Simulation summary

Within r2SCAN, Mn$_2$FeSbO$_6$ (Pc, #7) is found to have a formation energy of -1.7 eV/atom. CaV$_3$O$_8$ (C2/m, #12) was studied in r2SCAN+U+rVV10, where its formation energy equals -2.6 eV/atom.